crystal	space group	functional	result
Ni3Tl2S2	R-3m	DFT (r2SCAN)	magnitude of the S quadrupole coupling constant 4.41 MHz; maximum sulfur nuclear quadrupole resonance (NQR) frequency 2.21 MHz
tetragonal Sn₂CuHf	P4/nmm, No. 129	DFT (r2SCAN)	magnitude of the Cu quadrupole coupling constant 0.628 MHz; maximum copper nuclear quadrupole resonance (NQR) frequency 0.314 MHz